{"formula": "4H-CSi", "case": "antisite Si on the C sublattice adjacent to a substitutional Cl impurity at the C site, 4H polytype, charge +2, spin 1/2, on the hexagonal site of C and the quasi-cubic site of C, about Cs symmetry, nucleus: Si with 4 C at 1.88 to 1.92 Å and 1 Si at 2.62 Å, 2.62 Å from the atom with the most spin", "xc": "PBEsol on HSE06 geometries", "remark": "the isotropic part lacks core polarization", "²⁹Si Fermi contact term [MHz]": -1.35, "axial component b of the ²⁹Si hyperfine tensor (A∥ = a + 2b) [MHz]": -1.50}
{"formula": "diamond cubic Si", "case": "substitutional Te dopant adjacent to a substitutional C dopant, charge +1, spin 1/2, about C3v symmetry, nucleus: Si with 4 Si at 2.35 to 2.36 Å, 5.51 Å from the atom with the most spin, mean of 3 alike", "xc": "DFT-HSE06", "remark": "sensitive to the k-mesh; the isotropic part lacks core polarization", "²⁹Si Fermi contact term [MHz]": -11.2, "axial component b of the ²⁹Si hyperfine tensor (A∥ = a + 2b) [MHz]": -1.68}